[transition-state theory on r2SCAN+rVV10] clean tungsten (110) surface, reaction MoCl5 → MoCl4* + Cl* at a full inhibitor layer of bis(dimethylamino)dimethylsilane (bound by SiMe2(NMe2)2 → SiC4H12N* + C2H6N*; 1.3 per nm²), less one molecule per cell,, 1.48 nm² cell, gas at 10 Pa (remark: not checked against measurements; the product can fall back, so it assumes a further step that takes 1 s; with estimated vibrations): log10(net TOF / s⁻¹) at 250 °C, without competing reactions = -0.7, log10(net TOF / s⁻¹) at 400 °C, without competing reactions = -0.3, log10(net TOF / s⁻¹) at 550 °C, without competing reactions = -0.1
[transition-state theory on r2SCAN+rVV10] bare TiSi2(001) in the C54 phase, reaction MoO2Cl2 → MoO2Cl* + Cl* at a full inhibitor layer of butanal (bound by butanal → C4H7O* + H*; 3.8 per nm²), less one molecule per cell,, 1.57 nm² cell, gas at 10 Pa (remark: not checked against measurements; an unconfirmed saddle; other bonds change too; the inhibitors move aside, over an unknown barrier; the product can fall back, so it assumes a further step that takes 1 s; the slab has a lower form; with estimated vibrations): log10(net TOF / s⁻¹) at 250 °C, without competing reactions = 3.8, log10(net TOF / s⁻¹) at 400 °C, without competing reactions = 3.9, log10(net TOF / s⁻¹) at 550 °C, without competing reactions = 3.3
[transition-state theory on rev-vdW-DF2//r2SCAN+rVV10] amorphous MoO3 with 4.1 OH per nm² (a model of molybdenum's native oxide), reaction C3H9Si* + H2O → C3H10OSi + H* at a full inhibitor layer of (dimethylamino)trimethylsilane (bound by SiMe3(NMe2) + H* → SiC3H9* + C2H7N; 2.7 per nm²), 1.46 nm² cell, gas at 10 Pa (remark: r2SCAN+rVV10 missed its lab check on layers' densities and losses; an approximate top, which may be no true saddle; one patch of a glass that a learned potential made; the loss may only thin the layer; with estimated vibrations): log10(net TOF / s⁻¹) at 150 °C, without competing reactions = -10.3, log10(net TOF / s⁻¹) at 250 °C, without competing reactions = -8.2, log10(net TOF / s⁻¹) at 350 °C, without competing reactions = -6.7, log10(net TOF / s⁻¹) at 450 °C, without competing reactions = -5.7
[transition-state theory on optB88-vdW//r2SCAN+rVV10] non-crystalline HfO2 with 6.7 surface OH groups per square nanometer, reaction O-H* + HfCp2Cl2 → O-Hf(C5H5)Cl2* + CpH (HfCp2Cl2 = dichlorobis(cyclopentadienyl)hafnium) at a full inhibitor layer of bis(dimethylamino)dimethylsilane (bound by SiMe2(NMe2)2 + H* → SiC4H12N* + C2H7N; 1.7 per nm²), less one molecule per cell,, 1.19 nm² cell, gas at 10 Pa (remark: not checked against measurements; from a constrained structure, not a true saddle; one patch of a glass that a learned potential made; with estimated vibrations): log10(net TOF / s⁻¹) at 150 °C, without competing reactions = -15.4, log10(net TOF / s⁻¹) at 250 °C, without competing reactions = -10.4, log10(net TOF / s⁻¹) at 350 °C, without competing reactions = -8.6
[transition-state theory on optB88-vdW//r2SCAN+rVV10] methyl-terminated amorphous SiO2 with residual OH (2.8 Si-CH3 and 1.4 OH per nm²), a model of SiOCH, reaction O-H* + Hf(MeCp)2Me2 → O-Hf(MeCp)2Me* + CH4 (Hf(MeCp)2Me2 = dimethylbis(methylcyclopentadienyl)hafnium), 1.45 nm² cell, gas at 10 Pa (remark: r2SCAN+rVV10 missed its lab check on sticking probabilities; one patch of a glass that a learned potential made; the slab may have a lower form): log10(net TOF / s⁻¹) at 150 °C, without competing reactions = 3.9, log10(net TOF / s⁻¹) at 250 °C, without competing reactions = 2.9, log10(net TOF / s⁻¹) at 350 °C, without competing reactions = 2.0, log10(net TOF / s⁻¹) at 450 °C, without competing reactions = 1.4
[transition-state theory on optB88-vdW//r2SCAN+rVV10] amorphous Si3N4 with 4.3 NH2 and 4.3 NH per nm², reaction NH2* + APTES → C9H22NO3Si* + NH3 (APTES = (3-aminopropyl)triethoxysilane), 1.16 nm² cell, gas at 10 Pa (remark: r2SCAN+rVV10 missed its lab check on sticking probabilities; crowded by its periodic images; its edge-sharing tetrahedra may be unusually reactive; one patch of a glass that a learned potential made; the slab has a lower form; with estimated vibrations): log10(net TOF / s⁻¹) at 150 °C, without competing reactions = -5.0, log10(net TOF / s⁻¹) at 250 °C, without competing reactions = -4.0, log10(net TOF / s⁻¹) at 350 °C, without competing reactions = -3.8, log10(net TOF / s⁻¹) at 450 °C, without competing reactions = -3.7
[transition-state theory on rev-vdW-DF2//r2SCAN+rVV10] non-crystalline Al2O3 with 7.2 surface OH groups per square nanometer, reaction O-H* + Mo(PhEt)2 → O-Mo(PhEt)(PhEt·H)* (Mo(PhEt)2 = bis(ethylbenzene)molybdenum) at a full inhibitor layer of bis(dimethylamino)dimethylsilane (bound by SiMe2(NMe2)2 + H* → SiC4H12N* + C2H7N; 1.8 per nm²), 1.11 nm² cell, gas at 10 Pa (remark: not checked against measurements; a spectator ligand has slipped on or left its metal; an unconfirmed saddle; crowded by its periodic images; one patch of a glass that a learned potential made; the product can fall back, so it assumes a further step that takes 1 s; the slab has a lower form; with estimated vibrations): log10(net TOF / s⁻¹) at 150 °C, without competing reactions = -32.6, log10(net TOF / s⁻¹) at 250 °C, without competing reactions = -29.4, log10(net TOF / s⁻¹) at 350 °C, without competing reactions = -27.3
[transition-state theory on optB88-vdW//r2SCAN+rVV10] TiN(100) (clean surface), reaction [CH3O]* + Ru(EtCp)(dmpd) → dmpd* + [CH3O]Ru(EtCp) (Ru(EtCp)(dmpd) = (2,4-dimethylpentadienyl)(ethylcyclopentadienyl)ruthenium) at a full inhibitor layer of trimethoxy(propyl)silane (bound by Si(nPr)(OMe)3 → SiC5H13O2* + CH3O*; 1.7 per nm²), 1.78 nm² cell, gas at 10 Pa (remark: not checked against measurements; from a constrained structure, not a true saddle; its electronic state is in doubt; the final products' energy is unknown; with estimated vibrations): log10(net TOF / s⁻¹) at 150 °C, without competing reactions = -53.5, log10(net TOF / s⁻¹) at 250 °C, without competing reactions = -43.6, log10(net TOF / s⁻¹) at 350 °C, without competing reactions = -36.8